CdAl6B10 in P-6m2 by r2SCAN meta-GGA => magnetic moment 0.00 μB/atom
NaLiPbPt2Ir4B7N7Te12 in P3 by r2SCAN+rVV10 => bulk modulus 59 GPa